Calculated properties

We ran HSE06@PBE on the (100) surface plane of HZO (space group I-4m2) (film thickness 6.0 Å) and found that its IP is 7.70 eV.

We ran PBEsol on the (111) surface plane of fcc ruthenium metal (film thickness 6.5 Å) and found that its E_surf is 2.67 J/m².

We ran r2SCAN on the (11-20) surface plane of Ga3PAsSb (space group P3m1) (film thickness 4.0 Å) and found that its IP is 5.43 eV.

We ran SevenNet-l3i5 (machine-learned potential) on Cd4RbP3 (space group C2/m) and found that its V/N is 26.3 Å³ per atom.